Compound, System, Theory, Remark, Ionic polarization from formal charges [μC/cm²]
perovskite BaTiO3, "(001) film at 0% biaxial strain, space group R3m, pseudocubic axes a ≤ b", PBEsol, "not checked against measurements; the cell is polar, so this may be a frozen ferroelectric's response", 22.7
rutile TiO2, "(100) film clamped to the lattice of SnO2, space group Pnn2, the ideal rutile cell's axes", r2SCAN+rVV10, "not checked against measurements; the cell is polar, so this may be a frozen ferroelectric's response; undoped rutile TiO2 comes out much too soft", 53.7
PbTiO3 perovskite, "P4mm phase, (001) film, biaxial strain of -2%, a ≤ b in pseudocubic notation", r2SCAN+rVV10, "not checked against measurements; the cell is polar, so this may be a frozen ferroelectric's response", 55.8
rutile cell of 8 TiO2 formula units with 2 Ti replaced with Y and 1 O atom removed, "most energetically favorable configuration examined, (101) film epitaxially constrained to the IrO2 lattice, symmetry P1, ideal rutile parent-cell axes", r2SCAN+rVV10, "not checked against measurements; the rutile cell is partly reconstructed; the cell is polar, so this may be a frozen ferroelectric's response; undoped rutile TiO2 comes out much too soft; includes local shifts around the defects", 30.1